First-principles data

## Rb2LiAlCl6 [Fm-3m, #225]
evGW0@r2SCAN results
calculated bandgap: 7.35 eV

## AuCOBr [Pmmn]
PET-OMAD-S+D3(BJ) (machine-learned potential) results
remark: doubtful: it relaxed to a cell whose proportions differ from the given one's by over 8%
cell volume per atom: 21.3 Å^3/atom

## MoS3 [P4/ncc]
r2SCAN+rVV10 results
remark: doubtful: it includes the strain energy of another functional's geometry
formation energy from the elements: -0.50 eV per atom
experiment: MoS3 (phase not stated): formation enthalpy -61.2 kcal/mol (298 K)

## SnAgIn [P4/nmm, #129]
optB88-vdW results
remark: doubtful: it includes the strain energy of another functional's geometry
formation energy from the elements: 0.10 eV per atom